Calculated properties

Calculations on CH3CH2O on Rh(111) with 3.0 preadsorbed CH2CHCH2 per nm² (simulation cell of 1.01 nm² in the surface plane) with rev-vdW-DF2 (remark: this method missed its lab check on clean surfaces) yield a formation energy taking CH4(g), H2O(g) and H2(g) as reference states of 1.38 eV and a weakening of adsorption relative to the clean surface (positive if weaker) of 0.19 eV.

Calculations on Ca-doped GaAs (F-43m, 6.9×10²⁰ cm⁻³, 3.12% of Ga sites substituted) (non-SOC calculation, ordered array of neutral impurities, host at its undoped r2SCAN lattice constants) with TASK on r2SCAN geometries (remark: the same calculation in HSE06 missed its lab check; the mass is rough, as the band is strongly mixed) yield a hole conductivity effective mass of 0.551 mₑ and an unscreened Drude plasma energy of 1.31 eV.

Calculations on a C atom (in C16H41HfN4; bonded to 2 H, N and C; C-N 1.47 Å, C-C 1.53 Å) of reacted Hf(NEt2)4 (turned into C16H41HfN4 (with H from the slab, on O)) on amorphous Al2O3 with a surface OH density of 7.2 nm⁻² (θ = 0.45 nm⁻²) with r2SCAN+rVV10 (remark: one small patch, and a learned potential made the glass; the surface is metastable, as it has a lower form; other products may be lower) yield a smallest bond length d(C–H) of 1.09 Å, a maximum C–H bond length of 1.10 Å and a vertical offset Δz from the highest non-H atom of the pre-adsorption surface of 2.9 Å.

Calculations on the surface dissociation step TiF4* + * → TiF3* + F* on Si/Ti-terminated Ti5Si3(0001) with optB88-vdW//rev-vdW-DF2 (remark: this method puts whole depositions too far uphill; the program warned about an electronic state) yield a Δ_rE for separately adsorbed species of -1.17 eV.

Calculations on an O atom (neighbours Ga at 1.86 Å (which has 5 O), Zn at 1.97 Å (4 O), Zn at 1.99 Å (4 O), Zn at 2.28 Å (3 O); 2.77 Å from the defect) at interstitial H (charge -1; as H on metal; nearest metals Zn at 1.6 Å, Ga at 2.9 Å, Zn at 3.0 Å, Zn at 3.2 Å and Ga at 3.4 Å) in amorphous Ga-Zn oxide (Ga:Zn = 1:2) with LAK on r2SCAN geometries (remark: such values missed their lab check; a learned potential made the glass; usually not the lowest form at this charge) yield a nuclear quadrupole coupling constant C_Q of ¹⁷O of -3.64 MHz and an electric-field-gradient (EFG) asymmetry η of 0.14.

With rev-vdW-DF2//r2SCAN+rVV10, we obtain for the reaction Si* + 2 BF3(g) → [2 B in Si's place, with 2 F adsorbed]* + SiF4(g) at a top Si atom (originally bonded to 4 O) on amorphous SiO2 with 1.4 free OH groups per square nanometre (lateral cell area of 1.45 nm²) (remark: not checked against measurements; a state may be metastable; one patch of a glass that a learned potential made; the site is in a strained three-membered ring; the surface is metastable, as it has a lower form) an energy change of the conversion reaction of -2.26 eV.

Calculations on Mo on Si's site in ZrSiO4 (I41/amd) with G₀W₀@r2SCAN + r2SCAN relaxation energies (remark: less sure for a partly filled d or f shell; the host's gap may be too narrow; not converged with the cell's size; not checked against measurements) yield a charge-state transition level (+2/+1) referenced to the VBM of 3.17 eV.

Calculations on oxygen vacancy with incorporated sulfur near the interface between amorphous HfO2 and the amorphous In2O3 beneath it (2.0 Å from interface 1 on the amorphous HfO2 side) with HISS (remark: one site in one model; a metastable level in HSE06; includes a wider rearrangement of the stack; the same calculation in HSE06 missed its lab check) yield a (+6/+4) charge transition level above the a-In2O3 VBM of 2.56 eV.

With LC-ωPBE-D3(BJ)/SMD//B3LYP-D4, we obtain for the GeH(OH)2-SiH3 + OH⁻ + N(CH3)4⁺ reaction (aqueous, Ge-Si cleavage, SiGe cluster model) (microsolvated by 3 additional H2O, c(preassociated etchant) = 1 mol/L, associative path) (remark: this method missed its lab check) a relative free energy of the product complex (PC) at 25 °C, with the sum of the isolated reactants set to zero of -19.2 kJ/mol.

With PBEsol on rescaled r2SCAN geometries, we obtain for Br bound to the N vacancy in WN (Pm-3m) (Br with 4 W and 8 N neighbors, incl. vacancy formation, μ_Br from HBr with H2 released, μ_N from pure N) (remark: not checked against measurements; the small cell strains the trapped impurity, raising its energy) an energy of solution ΔE_sol (ZPE not included) of 5.77 eV and a solution energy including r2SCAN zero-point energy of 5.79 eV.

Calculations on a Zn atom (with a share of the trapped electrons; neighbours O at 1.97, 2.03 and 2.12 Å; nearest metal Zn at 2.53 Å; 1.76 Å from the defect) at an O vacancy holding one H (charge -1; as H on metal; the missing O was bonded to 1 In, 1 Ga and 2 Zn; nearest metals Zn at 1.6 Å, Zn at 1.8 Å, Ga at 2.2 Å, In at 2.3 Å and Zn at 2.6 Å) in amorphous 1:3:6 indium-gallium-zinc oxide with HSE06 ΔSCF on r2SCAN geometries (remark: not checked against measurements; a learned potential made the glass; it may ionize in a larger cell; metals trap two of the electrons, and in HSE06 such forms are almost never as stable as charge +1; without the cell's charged background, about 0.2 eV higher per unit of positive charge) yield a Zn 2p binding energy relative to the average for zinc in the defect-free film of -0.39 eV.

With binary-encounter-Bethe (BEB) theory on G0W0 levels//ωB97X-D3(BJ), we obtain for gaseous BiF3 (name: bismuth trifluoride) (remark: not checked against measurements) an electron-impact total ionization cross section (TICS) at 200 eV of 6.54 Å², an electron-impact total ionization cross section (TICS) at 500 eV of 4.21 Å² and an electron-impact total ionization cross section (TICS) at 1000 eV of 2.65 Å².

Calculations on a nearest-neighbor Al(Si)–O(N) pair in sinoite (Si2N2O) (charge -1, spin 1/2, about C1 symmetry, nucleus: Si with 1 O at 1.62 Å and 2 N at 1.74 to 1.75 Å, with the most spin) with DD-PBE0 on HSE06 geometries (remark: this charge is never the stable one; the isotropic part lacks core polarization) yield an isotropic hyperfine interaction with the ²⁹Si nucleus of -923 MHz and a b(²⁹Si) (A∥ = a + 2b) of -60.3 MHz.

Calculations on the gas-phase dissociative ionization e⁻ + SeCl(NHtBu) → Se(NHtBu)⁺ + Cl + 2 e⁻ with CCSD(T)//ωB97X-D3(BJ) (remark: not checked against measurements) yield a 0 K thermochemical limit for the reaction of 10.17 eV.

Calculations on polar o-ZrO2 co-doped on the cation sublattice with La (6.25%) and Nb (6.25%) ((001) film, 0% biaxial strain, Zr28La2Nb2O64 SQS cell, homogeneous polarization switching with polar and spacer layers interchanged) with DFT-LDA (remark: the same calculation in r2SCAN+rVV10 missed its lab check; real films switch at far lower fields) yield an intrinsic E_c from the steepest slope of the path (forward) of 6.4 MV/cm and a backward intrinsic coercive field (maximum-slope estimate from the switching path) of 7.3 MV/cm.

Calculations on a nearest-neighbor Ge(In)–Zn(In) pair in bixbyite In2O3 (charge +1, spin 1/2, on the In site with 6 O at a mean 2.18 Å and the In site with 6 O at a mean 2.19 Å, about C1 symmetry, nucleus: O with 1 Zn at 2.04 Å and 3 In at 2.24 to 2.27 Å, 2.61 Å from the atom with the most spin) with HSE (remark: a lower, rearranged state exists) yield a ¹⁷O A-tensor eigenvalue of smallest magnitude of -2.76 MHz, an intermediate-magnitude principal value of the ¹⁷O hyperfine tensor of -2.88 MHz, a ¹⁷O principal hyperfine coupling constant (largest in magnitude) of -104 MHz and a core contribution to the ¹⁷O Fermi contact term of 29.7 MHz.

Calculations on the recoil ejection of Mo from the surface of pristine Mo(100) after an uptake of 1.3 N atoms nm⁻² (out-of-plane outward kick to Mo, recoil energy 6.792 eV, surface bonds 9 Mo-Mo and 1 Mo-N, 0.60 Å below the highest atom, 0.79 nm² cell, T 0 K, one MD run) with r2SCAN molecular dynamics yield a restoring force F acting on the recoiling Mo atom at 169.25 fs of 0.52 eV/Å and a restoring force F acting on the recoiling Mo atom at 222.58 fs of 0.28 eV/Å.

With rev-vdW-DF2, we obtain for an ordered monolayer of the amine C18H39N (R-NH2 → RNH2*, R = octadecyl) on bare CoSi2(111), ending in a Si-Co-Si trilayer (4.1 molecules per nm², 2 per cell) (remark: this kind of calculation missed its lab check; such tilts were far too large; not every molecule is bonded to the surface) a mean tilt angle θ of the tails relative to the surface normal of 44.5 deg.

Calculations on the Re(In) defect in InP (μ_tot(q = +1) = 1 μB, μ_tot(q = 0) = 0 μB) with HISS (remark: such values missed their lab check) yield a FWHM at 0 K of the luminescence from electron capture by a centre of charge +1 of 0.12 eV and a PL FWHM (0 K, hole capture, initial charge 0) of 0.12 eV.

With r2SCAN+rVV10, we obtain for a shorted capacitor of wurtzite Al0.67Sc0.33N (0001) between Pt(111) electrodes (8 cation planes thick, ordered alloy with zigzag chains of the rarer cation, fcc Pt strained to fit the film, single domain, with In in place of all the outermost cations at its top interface, polarized away from the top interface) (remark: not checked against measurements) a bulk ⟨Δz⟩ (mean out-of-plane polar cation–anion offset) of 0.50 Å.

Calculations on a surface Cu atom (bonded to 7 Cu, and to Cl and Mo of the adsorbate; 0.1 Å above the adsorbate-free surface's top heavy atom; one of 4 alike) beside the adsorbed product of the step MoCl5 → MoCl4* + Cl* on bare Cu(110) (coverage 0.93 per nm²) with PBEsol ΔSCF on r2SCAN+rVV10 geometries (remark: its lab check passed, but had no case like this; the product may have lower forms) yield a Cu 2p3/2 BE (vs. E_F, one-point calibration to experiment) of 932.57 eV and a Cu 2p3/2 relative binding energy (substrate line set to zero) of -0.24 eV.

With r2SCAN+rVV10 with PBEsol's Born charges and ε∞, we obtain for KNbO3 perovskite (biaxially strained (110) film (-2%), Amm2, pc axes labelled so that a ≤ b, one domain, 0 K, fixed strain) (remark: this method missed its lab check; the cell is polar, so this may be a frozen ferroelectric's response) an average static permittivity ⟨ε_s⟩ of 83.8, a static relative permittivity along the film normal of 26.7, a static k-value in the a direction of 30.4, a static permittivity in the b direction of 30.4 and a static permittivity ε_c of 191.

Calculations on an O atom (bonded to 2 Ga and 1 Zn at 1.81 to 2.00 Å) in amorphous oxide of Ga and Zn in the atomic ratio 1:1 (no defects, quench #4) with r²SCAN (remark: such values missed their lab check; a learned potential made the glass) yield a nuclear quadrupole coupling constant C_Q of ¹⁷O of 5.18 MHz and an electric-field-gradient (EFG) asymmetry η of 0.49.

Calculations on a single Pb atom adsorbed on clean TiN(111) with Ti as the outermost layer with transition-state theory on r2SCAN+rVV10 with rev-vdW-DF2's prefactor (remark: this method missed its lab check on barriers; the program warned about an electronic state; the slab's magnetism may be an artefact; only a scale, as the barrier is under 3 kT) yield a single-path hopping rate in the most favourable direction at 25 °C of 7.1e+10 s⁻¹, a single-path hopping rate in the most favourable direction at 100 °C of 1.2e+11 s⁻¹, a single-path hopping rate in the most favourable direction at 250 °C of 2.2e+11 s⁻¹ and a single-path hopping rate in the most favourable direction at 400 °C of 3e+11 s⁻¹.

With optB86b-vdW on r2SCAN geometries, we obtain for La migration by the vacancy mechanism in HfN (Fm-3m) (on Hf's site, paired with a vacancy of Hf, rich limits set by the pure elements or spontaneous vacancies, ignoring other compounds) (remark: the same calculation in r2SCAN missed its lab check; diffusion in real samples may be far faster) an activation energy for diffusion including vacancy formation in the hafnium-rich limit of 6.13 eV and an activation energy for diffusion including vacancy formation in the nitrogen-rich limit of 4.47 eV.

Calculations on B on Be's site next to interstitial H in wurtzite BeO (P63mc) (charge 0, atom: O with 1 B at 1.52 Å and 3 Be at 1.67 to 1.73 Å, 1.5 Å from the defect) with r2SCAN ΔSCF (remark: such values missed their lab check) yield a change in oxygen 1s binding energy from its perfect-crystal value of 0.76 eV, an initial-state contribution to the O 1s core-level shift relative to the perfect crystal of 0.96 eV and a final-state term of the O 1s CLS (referenced to the defect-free bulk) of -0.20 eV.

With r2SCAN on HSE06 geometries, we obtain for Mn on Ti's site in anatase TiO2 (I41/amd) (charge +1, spin 2, about Cs symmetry, nucleus: O with 1 Mn at 1.84 Å and 2 Ti at 1.95 to 1.99 Å, 1.84 Å from the atom with the most spin) (remark: a lower, rearranged state exists; a state with opposed spins is lower; the ground state is unsure; in a test radical the isotropic part was over 25% off the all-electron value) an isotropic ¹⁷O hyperfine constant A_iso of -0.24 MHz and an A_dip(¹⁷O) (A∥ = A_iso + 2A_dip) of 2.44 MHz.

With GGA-PBEsol, we obtain for a single B adatom on Ta(100) (remark: the same calculation in r2SCAN+rVV10 missed its lab check on barriers) a hopping diffusion barrier E_hop along the lowest-barrier direction of 2.136 eV.

Calculations on cubic (zinc blende) Al0.75Sc0.25N with 2.08% cation substitution by Hf and 2.08% anion substitution by C (unstressed, disorder represented by a single Al35Sc12HfCN47 quasirandom cell) with HSE06 on r2SCAN+rVV10 geometries (remark: not checked against measurements) yield a valence band offset relative to the wurtzite phase (anion-aligned) of 0.01 eV and a CBO with respect to the wurtzite phase (anion-aligned, positive if higher than in wurtzite) of -0.64 eV.

Calculations on Au(i) diffusion in Nb4N3 (I4/mmm) with optB86b-vdW on r2SCAN geometries (remark: not checked against measurements) yield a migration energy in the (001) plane of 3.55 eV, an upper limit on the migration energy for diffusion in all three dimensions of 4.25 eV and a highest saddle-point energy along the Au diffusion path relative to bulk Au of 8.51 eV.

Calculations on Mn on Si's site in zinc-blende SiGe (F-43m) (an ordered alloy, charge +1, spin 1, about Td symmetry, nucleus: Mn with 4 Ge at 2.51 Å, part of the defect and with the most spin) with r2SCAN on HSE06 geometries (remark: transition-metal guests' couplings missed their lab check; may be spin-contaminated; the orbital term is left out, and may be large) yield a ⁵⁵Mn isotropic hyperfine coupling constant of 42.8 MHz and a ⁵⁵Mn dipolar HFC constant (A∥ − A_iso)/2 of 0.00 MHz.

Calculations on a Si dangling bond (backed by three O) with added H near the interface of SiO2 on Si(110) (model 2) (3.5 Å into the amorphous SiO2 from interface 1) with HSE (remark: one site in one model; shallow levels aren't counted; a lower structure may be missing) yield a Fermi-level-independent charge state within the band gap of Si of 0.00 e.